Calculated properties

Compound; Symmetry; Case; Functional; Remark; Result
C1 (CaF2-type) CoSi₂ with Ni substituted on Co sites at the Σ11 (113)[1-10] symmetric tilt grain boundary; -; substituting for Co 1.3 Å from the boundary plane, one solute atom per 0.94 nm²; r²SCAN; not checked against measurements; bulk-to-segregation-site energy difference for the solute, substitutional in bulk CoSi₂ as reference (negative = exothermic segregation) 0.24 eV
P21/c monoclinic HfO₂ with cation-site Al (3.12%) and anion-site F (1.56%); -; stress-free, one quasi-random Hf31AlO63F cell; HSE06 on r2SCAN+rVV10 geometries; not checked against measurements; theoretical band-gap energy (counting any defect levels) 5.70 eV
OH-terminated SiO₂(101) (α-cristobalite, single silanols, 4.9 OH nm⁻²); -; etch step (*O)3SiH + HF(g) → (*O)2SiHF + *OH (HF breaking the Si-O back bond), 1.63 nm² cell; RPBE//r2SCAN+rVV10; r2SCAN+rVV10 missed its lab check on barriers; "forward barrier from the adsorbed state 1.49 eV; transition-state energy minus the sum of the isolated reactant energies 1.10 eV; backward barrier 0.57 eV"
Re(0001) with 3.8 F per nm² on its terrace; -; etch step *ReF5 + *F → ReF6(g) (the Re is an adatom, and takes F from the terrace), 1.05 nm² cell; r2SCAN+rVV10; -; ZPE correction to E_a -0.01 eV
gaseous ZnCl2; -; name: zinc dichloride; ωB97M-V//ωB97X-D3(BJ); not checked against measurements; "adiabatic ionisation potential (AIP) 11.74 eV; vertical EA 0.15 eV; EA_ad 1.09 eV; anion vertical detachment energy 2.34 eV"
CH₃F adsorbed on the Al-terminated Al₃Ta(110) surface; -; -; rev-vdW-DF2; this method missed its lab check on binding energies; "free energy of adsorption with harmonic vibrational contributions at 200 °C and 10 Pa 0.76 eV; free energy of adsorption with harmonic vibrational contributions at 300 °C and 10 Pa 0.96 eV; free energy of adsorption with harmonic vibrational contributions at 400 °C and 10 Pa 1.15 eV"
gas-phase dipolar dissociation e⁻ + MoH(CO)₂ → MoH(CO)⁻ + CO⁺ + e⁻; -; -; r2SCAN-D4//ωB97X-D3(BJ); "not checked against measurements; a ground state's spin is unsure"; reaction threshold energy from thermochemistry at 0 K 14.79 eV
rutile-structured TiO₂ with 1 beryllium substituted for titanium and 1 missing oxygen atom per 12 formula units; -; lowest arrangement found, stress-free, space group P1, the ideal rutile cell's axes a ≤ b; GGA-PBEsol; the same calculation in PBEsol on the r2SCAN+rVV10 structure missed its lab check; "ion-clamped dielectric constant in the a direction 6.33; ε^∞_bb 6.29; cc component of the high-frequency dielectric tensor ε_∞ 7.47"
bare Mo(110); -; "F atom (in F3W; bonded to W) of the adsorbed product of the step WF4* → WF3* + F* (earlier: WF6 dissociates at its bond to F, then the fragment gives F to the face), coverage 0.89 per nm²"; RPBE ΔSCF on r2SCAN+rVV10 geometries; "its lab check passed, but had no case like this; the product may have lower forms"; E_B(F 1s) (E_F = 0, calibrated to one experimental line) 683.47 eV
H interstitial in amorphous In-Ga-O (In:Ga = 1:1); -; mean over samples, Fermi level at the conduction band minimum, against ½H2; HISS; "a learned potential made the glass; the activation energy is too high, to judge by measurements"; E_f + E_m (lowest formation energy, long-range migration barrier), q = +1 0.74 eV
wurtzite AlN with Ca on 25% of the cation sites and Ti on 25% of the cation sites; -; stress-free, one quasi-random Al24Ca12Ti12N48 cell; r2SCAN+rVV10; -; "Bader charge of Al (average) 2.49 e; Bader charge of Ca (average) 1.45 e; Bader charge of Ti (average) 2.00 e; Bader charge of N (average) -2.10 e"
Ru(0001), with a quarter layer of O in hcp hollows (2×2); -; Ga atom (bonded to 3 C, and to O of the surface) of intact adsorbed GaEt3, coverage 0.99 per nm²; r2SCAN on r2SCAN+rVV10 geometries; at best metastable, as a reacted form is lower; "Bader charge on Ga in the ground state 1.31 e; Bader charge of Ga with the core hole (hole charge included) 1.57 e; increase in the adsorbate's Bader electron population with the core hole (an overestimate of the charge transfer) 0.42"
Ti(OMe)4 adsorbed on bare Ge(100), with buckled dimers (p(2×2)); -; coverage 0.78 per nm², intact; r2SCAN+rVV10; "this method missed its lab check; counts from the monomer, though the vapour can be largely dimers"; adsorption energy (negative if bound) -1.57 eV
bare W(110) slab; -; "Zr atom (in C8H23N4Zr; bonded to H and 4 N, and to 2 W of the surface) of reacted Zr(NMe2)4 (split into C8H23N4Zr (on W) and H (on W)), coverage 0.88 per nm²"; PBEsol ΔSCF on r2SCAN+rVV10 geometries; "its lab check passed, but had no case like this; its calibration, in a metal, may not carry over; other products may be lower; less sure for a transition metal in a compound"; E_B(Zr 3d5/2) (E_F = 0, calibrated to one experimental line) 179.89 eV
NbSi₂ (niobium disilicide); P6₂22; Nb_Si defect; RPBE + dilute-defect thermodynamics with r2SCAN vibrations; not checked against measurements; "log₁₀ of the thermal-equilibrium defect concentration per lattice site at 400 °C at exact stoichiometry -22.5; log10 of the equilibrium defect concentration per lattice site at 400 °C with 0.2 at.% excess Nb -2.7; log10 of the equilibrium defect concentration per lattice site at 400 °C with 0.2 at.% excess Si -41.2"
As substituting for Se in free-standing monolayer InSe; -; -; r2SCAN+rVV10; "a lower bound, as the guest's own compounds aren't counted; not checked against measurements"; "formation energy of the neutral defect (In-rich, As from solid As) 0.71 eV; formation energy of the neutral defect (Se-rich, As from solid As) 1.90 eV"